Simulation summary

compound  space group  case  theory  remark  result  experiment
spinel V3O4  -  -  PET-OMat-S (machine-learned potential)  not the ground state; without LO-TO splitting  highest phonon wavenumber at q = 0 (without LO–TO splitting) 735 cm^-1  -
ordered Sn0.5Ge0.5S0.25Se0.75  -  isolated sheet  rVV10  doubtful  ionization energy 4.21 eV  -
NiCuIn  P3m1, No. 156  -  DFT (LDA)  -  density of electronic states g(E) within roughly 0.2 eV on either side of the Fermi level 0.509 states/eV per atom  -
Pt3PdSi2  Amm2, No. 38  under biaxial strain of +2% in the (010) plane  DFT-PBEsol  -  length of lattice vector a 7.311 Å; b-axis length 10.84 Å; lattice constant c 6.560 Å; density ρ 14.33 g/cm3; average nearest-neighbor distance ⟨d_NN⟩ 2.418 Å; minimum first-shell coordination distance d_min of Pd 2.488 Å  -
GeSiN2O  Cc, No. 9  -  DFT-PBE  doubtful: it includes the strain energy of another functional's geometry  formation energy from the elements -0.99 eV/atom  -
In2GaAs3  P63mc, No. 186  under biaxial strain of +0.5% in the (0001) plane  DFT-PBE  -  length of lattice vector a 4.285 Å; lattice constant c 21.07 Å; density ρ 5.196 g/cm3; average nearest-neighbor distance ⟨d_NN⟩ 2.592 Å; minimum first-shell coordination distance d_min of As 2.506 Å; maximum distance from As to its first-shell neighbors 2.689 Å  -
ordered Al0.25Ga0.75BNAs  P-6m2, No. 187  -  PET-OMAD-S+D3(BJ) (machine-learned potential)  -  formation energy from the elements 0.10 eV/atom  -
Ba2PbSnO6  P4/mmm  -2.25% biaxial strain in the (001) plane  PET-MAD-S 1.6 (machine-learned potential)  -  cell volume per atom 14.5 Å³ per atom  -
rock-salt lead telluride  Fm-3m, No. 225  -  DFT (r2SCAN)  -  K_0 44 GPa  bulk modulus = 39.76 GPa (NaCl-type, 298 K, adiabatic)
ordered Hf0.5Ti0.5Si2  F222, No. 22  +2% [001] uniaxial strain, lateral dimensions fixed  DFT-PBE  -  calculated electronic band gap 0.00 eV  -
cubic zinc telluride  -  -  DFT (r2SCAN)  -  Poisson's ratio ν_H in the Hill approximation 0.278; polycrystalline longitudinal sound velocity 3.861 km/s; polycrystalline transverse sound velocity 2.140 km/s; Debye temperature Θ_D from the average sound velocity 232.8 K  Poisson's ratio = 0.31, longitudinal speed of sound = 3.8 km/s (298 K), Debye temperature = 220 K
Pb4Nb2O9  P-3m1  at 2 GPa  DFT-PBE  -  cell volume per atom 16.0 Å³ per atom  -
PbGe4SiN8  C2/m, No. 12  -  hybrid DFT (HSE06)  -  calculated min. direct gap 1.638 eV  -
In3GaAsBi3  Pmm2, No. 25  -  DFT (LDA)  -  density of electronic states g(E) within roughly 0.2 eV on either side of the Fermi level 0.129 states/eV per atom  -
Li8HfO6  R-3, No. 148  under biaxial strain of +1.2% in the (11-20) plane  DFT-PBEsol  -  cell volume per atom 8.9 Å³ per atom  -
ordered TiSe0.25S1.75  -  isolated sheet  DFT (r2SCAN)  -  workfunction 5.73 eV  -